Computed values

* C6H5IN2 [P-1]: PET-MAD-S 1.6+D3(BJ) (machine-learned potential) softest optical mode frequency at q = 0 (negative if unstable) 53.77 cm⁻¹
* butter of arsenic [R-3], at 6 GPa: PET-MAD-S 1.6+D3(BJ) (machine-learned potential) softest optical mode frequency at q = 0 (negative if unstable) 91.26 cm⁻¹
* Ba₂Pd₂TeSeO₁₂ [C2]: GGA-PBEsol softest optical mode frequency at q = 0 (negative if unstable) 51.78 cm⁻¹, average high-frequency dielectric constant 5.011, directionally averaged long-wavelength refractive index 2.239
* W₆PtCu intermetallic [P4/mmm]: MACE-MPA-0 (machine-learned potential) softest optical mode frequency at q = 0 (negative if unstable) 61.42 cm⁻¹
* Pt3HgIn2 [P4/mmm]: PET-MAD-S 1.6 (machine-learned potential) softest optical mode frequency at q = 0 (negative if unstable) 42.92 cm⁻¹
* ordered Ga₀.₅Al₀.₅Sb₀.₂₅As₀.₇₅ [P3m1]: MACE-MPA-0 (machine-learned potential) softest optical mode frequency at q = 0 (negative if unstable) 45.60 cm⁻¹
* vanadium gold aluminum silicide (V₄AuAlSi₂) [P-6m2]: HSE06 hybrid DFT softest optical mode frequency at q = 0 (negative if unstable) 90.22 cm⁻¹
* indium aluminum arsenide (InAl₂As₃) [Imm2], uniaxial ε_[001] = +2%, ε⊥ = 0: GGA-PBEsol softest optical mode frequency at q = 0 (negative if unstable) 66.15 cm⁻¹